Formula & Symmetry & measured & Functional & Remark & Result \\
\hline
VCoPt2 & P4/mmm & - & r2SCAN & - & net magnetization 0.03 μB per atom \\
Y12Co6Zn & Im-3 & - & r2SCAN with spin–orbit coupling & - & m_orb(Y) for M ∥ a -0.004 Bohr magnetons; m_orb(Co) for M ∥ a 0.045 Bohr magnetons \\
Pb3(AsO4)2 (lead(II) arsenate) & R-3m & Pb3(AsO4)2 (phase not stated): density = 7.8 g/cm³ (given as specific gravity) & r2SCAN & - & D_calc 7.92 g/cm³ \\
CaScMg4 & C2/m & - & r2SCAN & - & color coordinate L* 85; CIELAB a* -2; b* value 3; chroma C* 4 \\
C14H18Cl2N2Pd & P-1 & - & r2SCAN+rVV10 & - & electric field gradient Vzz at N -3.50 ×10²¹ V/m²; N-site field-gradient asymmetry parameter 0.41; magnitude of the N quadrupole coupling constant 1.73 MHz; highest N NQR frequency 1.48 MHz; electric field gradient Vzz at Cl 18.5 ×10²¹ V/m²; Cl-site field-gradient asymmetry parameter 0.15 \\
ZrGeSi & Cmcm & - & r2SCAN & metallic, and in good metals electrons carry most of the heat & bulk modulus divided by modulus of rigidity 1.37; compressional wave velocity 6.35 km/s; transverse elastic wave velocity vt 3.86 km/s; mean sound speed 4.26 km/s; Debye temp. 489 K; κph,min 1.2 W/m-K \\
C4H9N & P21/c & - & r2SCAN+rVV10 & - & electron DOS mass mde 1.3 m_0; effective density of states at the conduction band edge at 300 K 3.5e+19 per cm³; CB1–CB2 separation 0.71 eV; valence-band hole effective mass 3.4 m_0; hole DOS effective mass 5.1 m_0; effective density of states in the valence band at 300 K 2.9e+20 per cm³ \\
Lu6Zn23 & Fm-3m & - & r2SCAN & - & ħω_p 3.38 eV; Fermi velocity vF (rms) 4.99 ×10⁵ m/s; ρ0λ product 23.6 ×10⁻¹⁶ Ω m² \\
SrPb2PuO6 & C2/m & - & r2SCAN+U & - & Bader volume averaged over Sr sites 17.4 Å3; Bader volume averaged over Pb sites 24.7 Å3; Bader volume averaged over Pu sites 13.9 Å3; Bader volume averaged over O sites 15.1 Å3 \\
CsCrW2O8 & P-3m1 & - & r2SCAN+U & - & largest sphere-integrated spin magnetisation 2.39 Bohr magnetons \\
HfMnGa & P63/mmc & - & r2SCAN & - & ε2^inter(3 eV) 14; ε2^inter(5 eV) 8.9 \\
RbGePo3 & P-1 & - & r2SCAN+rVV10 & - & Po 6p electron count per atom (filled states) 4.3; Po 6p-band center vs. VBM (occupied states) -2.17 eV \\
Li6GeI8 & Fm-3m & - & r2SCAN+rVV10 & - & average Bader charge of Li 0.91 e; average Bader charge of Ge 0.75 e; average Bader charge of I -0.78 e \\
BaHfS3 (barium hafnium sulfide) & C2/m & - & r2SCAN+rVV10 & - & electron m* at 7° relative to the a–b plane normal 0.22 m_0; me* along b 0.36 m_0; effective electron mass at 7° to the a direction 0.68 m_0 \\
Rb4Pa3NpS12 & Im-3m & - & r2SCAN+rVV10 & - & electron DOS mass mde 3.3 m_0; effective density of states at the conduction band edge at 300 K 1.5e+20 per cm³; CB1–CB2 separation within the CBM spin channel 0.05 eV; separation between the spin-up and spin-down conduction band minima 0.57 eV; valence-band hole effective mass 1.4 m_0; hole DOS effective mass 3.6 m_0 \\
CaLaTiO4 & Aem2 & - & r2SCAN+U & - & magnitude of the La quadrupole coupling constant 75.3 MHz; highest La NQR frequency 15.4 MHz; electric field gradient Vzz at Ti -8.57 ×10²¹ V/m²; Ti-site field-gradient asymmetry parameter 0.09; magnitude of the Ti quadrupole coupling constant 51.2 MHz; highest Ti NQR frequency 11.0 MHz \\